Computed values

compound  system  method  calculated band gap E_g [eV]
S2Si  (110)-cut slab, about 10 Å thick, with O for the outermost S  HSE06@PBE  4.40